Within HSE06 on r2SCAN geometries, the recoil ejection of Cl from the surface of p(2×2)-reconstructed Si(100) slab (initially adsorbate-free, tilted dimers) with Cl added at a surface density of 5.1 nm⁻² (PKA: outermost Cl with 1 Cl–Si bond to the surface, direction: outward normal, cell: 1.18 nm², temperature: 0 K) (remark: the same calculation in r2SCAN missed its lab check on differences between elements' cohesive energies) is found to have a neutral Cl removal energy at frozen geometry of 4.07 eV.